Calculated properties

Si5C3 (P-43m) (-3% biaxial strain in the (001) plane) was studied in PBE, where its energy relative to the unstrained cell equals 23.59 meV/atom and its mean in-plane stress, positive in tension equals -10.00 GPa.
BaSrTi₂O₆ (Cm, no. 8) (+3% biaxial strain parallel to (001)) was studied in rigid-ion Morse (force field) (remark: doubtful), where its energy relative to the unstrained cell equals 14.97 meV/atom and its mean in-plane stress, positive in tension equals 6.109 GPa.
Ga4N3P (P3m1) (-3% biaxial strain in the (10-10) plane) was studied in GFN1-xTB (tight binding), where its energy relative to the unstrained cell equals 14.56 meV/atom and its mean in-plane stress, positive in tension equals -5.127 GPa.
Within PBE, RuPtGeSi (P2₁, no. 4) (-1.5% biaxial strain parallel to (010)) is found to have an energy relative to the unstrained cell of 4.762 meV/atom and a mean in-plane stress, positive in tension of -3.506 GPa.
Within PBEsol, a nanosheet of ordered MoS₁.₅Se₀.₅ (strained -1% along both in-plane axes) is found to have an energy relative to the unstrained cell of 3.346 meV/atom and a mean in-plane stress, positive in tension of -1.728 N/m.
HgCd₇S₆Te₂ (P3m1, no. 156) (+1% biaxial strain parallel to (0001)) was studied in MACE-MPA-0+D3(BJ) (machine-learned potential), where its energy relative to the unstrained cell equals 1.259 meV/atom and its mean in-plane stress, positive in tension equals 0.725 GPa.
Within PET-OMAD-S (machine-learned potential), Sn₃Sb₂Te₆ (C2/m, no. 12) ((010) in-plane biaxial strain of +1.5%, no out-of-plane cell relaxation) is found to have an energy relative to the unstrained cell of 4.256 meV/atom and a mean in-plane stress, positive in tension of 1.379 GPa.
TaMo₃S₈ (Imm2, no. 44) (uniaxial ε_[001] = +1%, ε⊥ = 0) was studied in vdW-DF, where its energy relative to the unstrained cell equals 1.101 meV/atom and its uniaxial stress, positive in tension equals 1.752 GPa.
ordered Si₀.₅Sn₀.₅ (Fmmm, no. 69) (-2.4% biaxial strain parallel to (010)) was studied in GFN1-xTB (tight binding) (remark: doubtful: it relaxed to a cell whose proportions differ from the given one's by over 8%), where its energy relative to the unstrained cell equals 8.914 meV/atom and its mean in-plane stress, positive in tension equals -2.234 GPa.
Within MACE-MPA-0 (machine-learned potential), HfMoN₂ (P6̄m2, no. 187) (under uniaxial strain of -3% in the [11̄00] direction) is found to have an energy relative to the unstrained cell of 11.24 meV/atom and a uniaxial stress, positive in tension of -11.31 GPa.
cubic CdS (F4̄3m, no. 216) (-1% biaxial strain parallel to (110)) was studied in PBE, where its energy relative to the unstrained cell equals 1.520 meV/atom and its mean in-plane stress, positive in tension equals -0.854 GPa.
Within PBE+D3(BJ), BAlN₂ (P4̄m2, no. 115) (-1.5% biaxial strain parallel to (001)) is found to have an energy relative to the unstrained cell of 5.952 meV/atom and a mean in-plane stress, positive in tension of -7.867 GPa.
InFeO₃ (P6₃/mmc, no. 194) (-2% biaxial strain parallel to (0001)) was studied in PET-OMat-S (machine-learned potential), where its energy relative to the unstrained cell equals 10.59 meV/atom and its mean in-plane stress, positive in tension equals -7.085 GPa.
Within LDA, a nanosheet of ordered W₀.₅Mo₀.₅Te₂ (strained -0.8% along both in-plane axes) is found to have an energy relative to the unstrained cell of 1.640 meV/atom and a mean in-plane stress, positive in tension of -0.963 N/m.
Within PBE+D4, LiPF₆ (R3̄, no. 148) ((0001) in-plane biaxial strain of +3%, no out-of-plane cell relaxation) is found to have an energy relative to the unstrained cell of 0.713 meV/atom and a mean in-plane stress, positive in tension of 1.142 GPa.
Within MACE-MPA-0 (machine-learned potential), tetragonal BaNi2As2 (I4/mmm) (+1.2% uniaxial strain along [110]) is found to have an energy relative to the unstrained cell of 0.365 meV/atom and a uniaxial stress, positive in tension of 0.485 GPa.
Within LDA, CaMgAsI (Pmm2, no. 25) (+1.5% biaxial strain parallel to (001)) is found to have an energy relative to the unstrained cell of 1.395 meV/atom and a mean in-plane stress, positive in tension of 0.412 GPa.
Ba2TiSnO6 (P4/mmm) (+4.5% biaxial strain in the (001) plane, other dimensions held) was studied in rigid-ion Morse (force field), where its energy relative to the unstrained cell equals 51.74 meV/atom and its mean in-plane stress, positive in tension equals 12.12 GPa.
Within EAM (force field), FePtNi6 (Fm-3m) (+1% biaxial strain in the (111) plane) is found to have an energy relative to the unstrained cell of 2.593 meV/atom and a mean in-plane stress, positive in tension of 3.656 GPa.
Bi2O2Se (I4/mmm) (+4.5% uniaxial strain along [001]) was studied in PBE+D3(BJ), where its energy relative to the unstrained cell equals 12.03 meV/atom and its uniaxial stress, positive in tension equals 4.494 GPa.
Within PBE+D3(BJ), ZrPtS4 (P2/m) (-3% biaxial strain in the (100) plane) is found to have an energy relative to the unstrained cell of 17.39 meV/atom and a mean in-plane stress, positive in tension of -4.705 GPa.
Within PET-OMat-S (machine-learned potential), a sheet of InS (-0.75% biaxial strain in its plane) is found to have an energy relative to the unstrained cell of 0.875 meV/atom and a mean in-plane stress, positive in tension of -0.569 N/m.
Within PBEsol, GeSi2O6 (C222) (+1% uniaxial strain along [001]) is found to have an energy relative to the unstrained cell of 0.342 meV/atom and a uniaxial stress, positive in tension of 0.783 GPa.
In₆GaAlN₈ (Pm, no. 6) (-1.5% biaxial strain parallel to (001)) was studied in SevenNet-l3i5+D3(BJ) (machine-learned potential), where its energy relative to the unstrained cell equals 5.595 meV/atom and its mean in-plane stress, positive in tension equals -4.197 GPa.